Computed values

We ran r²SCAN on Gd3AgO6 (space group P-1) and found that its hole mass (at 2° from the normal to the ac plane) is 0.99 m_e, its hole mass (at 10° from the normal to the bc plane) is 6.1 m_e and its hole mass (at 10° from c) is 22 m_e.